{"formula": "Ag12In3Au", "sg": "Im-3m", "xc": "DFT (r2SCAN)", "ΔHf [eV per atom]": 0.0}
{"formula": "Pt3Si", "sg": "Pnma", "xc": "optB88-vdW", "remark": "doubtful: it includes the strain energy of another functional's geometry", "ΔHf [eV per atom]": -0.4, "observed": "Pt3Si (phase not stated): formation enthalpy -0.5464 eV/atom"}
{"formula": "NbVO5", "sg": "Pnma, orthorhombic", "xc": "r²SCAN+rVV10", "remark": "doubtful: it includes the strain energy of another functional's geometry", "ΔHf [eV per atom]": -2.7}
{"formula": "ordered Ta2.5Nb0.5S4", "sg": "Pm, monoclinic", "xc": "rMS-RPBEl", "remark": "doubtful: it includes the strain energy of another functional's geometry", "ΔHf [eV per atom]": -0.9}
{"formula": "Sc3Hf2N4", "sg": "C2/m, monoclinic", "xc": "PET-OMAD-S (machine-learned potential)", "ΔHf [eV per atom]": -1.9}
{"formula": "Cr2RhN", "sg": "R3m, rhombohedral", "xc": "SCAN+rVV10", "remark": "doubtful: it includes the strain energy of another functional's geometry", "ΔHf [eV per atom]": -0.2}
{"formula": "MgHfZn", "sg": "P4/nmm, tetragonal", "xc": "MACE-MPA-0 (machine-learned potential)", "remark": "doubtful: it relaxed to a cell whose proportions differ from the given one's by over 8%", "ΔHf [eV per atom]": -0.1}
{"formula": "Ni3Ga2Al", "sg": "P-3m1, trigonal", "xc": "DFT (LDA)", "remark": "doubtful: it includes the strain energy of another functional's geometry", "ΔHf [eV per atom]": -0.5}
{"formula": "Rb2AgAuH6", "sg": "I4/mmm", "xc": "DFT (r2SCAN)", "ΔHf [eV per atom]": -0.2}
{"formula": "Li2CdSiTe4", "sg": "I-42m, tetragonal", "xc": "DFT (LDA)", "ΔHf [eV per atom]": -0.5}
{"formula": "TaMo3", "sg": "P4/nmm", "xc": "r²SCAN+SOC", "remark": "doubtful: it includes the strain energy of another functional's geometry", "ΔHf [eV per atom]": -0.1}
{"formula": "MoRh3Al2", "sg": "P4/mmm, tetragonal", "xc": "DFT-PBEsol", "ΔHf [eV per atom]": -0.8}
{"formula": "Pt2Co4NiAl7", "sg": "Pm, monoclinic", "xc": "BEEF-vdW", "ΔHf [eV per atom]": -0.7}
{"formula": "CdIrAlSn", "sg": "Cmc21, orthorhombic", "xc": "vdW-DF-C09", "remark": "doubtful: it includes the strain energy of another functional's geometry", "ΔHf [eV per atom]": -0.3}
{"formula": "PbZn3SSe3", "sg": "Pmm2, orthorhombic", "xc": "BLYP", "ΔHf [eV per atom]": -0.7}
{"formula": "Sn2GeSe6", "sg": "C2/m, monoclinic", "xc": "PET-OMAD-S (machine-learned potential)", "remark": "doubtful: it includes the strain energy of another functional's geometry", "ΔHf [eV per atom]": -0.3}
{"formula": "Y2Ti2Ga2B", "sg": "C2/m", "xc": "hybrid DFT (HSE06)", "ΔHf [eV per atom]": -0.4}
{"formula": "SbAs3Se6", "sg": "Pmc21", "xc": "rev-vdW-DF2", "ΔHf [eV per atom]": -0.1}
{"formula": "Sr4SnS5", "sg": "I4/m, tetragonal", "xc": "DFT (LDA)", "ΔHf [eV per atom]": -2.0}
{"formula": "ZrAg5", "sg": "C2/m", "xc": "DFT-PBEsol", "ΔHf [eV per atom]": 0.0}
{"formula": "TiCuSb", "sg": "I4/mmm, tetragonal", "xc": "PET-OMAD-S (machine-learned potential)", "ΔHf [eV per atom]": -0.3}
{"formula": "SrCaMgP2", "sg": "Cmc21, orthorhombic", "xc": "OFR2", "ΔHf [eV per atom]": -1.2}
{"formula": "BaSr2Au6", "sg": "P6/mmm, hexagonal", "xc": "DFT (r2SCAN)", "ΔHf [eV per atom]": -0.8}
{"formula": "MgTi5Ni6", "sg": "Immm, orthorhombic", "xc": "DFT-PBEsol", "ΔHf [eV per atom]": -0.4}